formula, space group, theory, mean atomic volume [A^3/atom]
ordered Sn0.5Ge0.5O2, Cmmm, revPBE, 11.7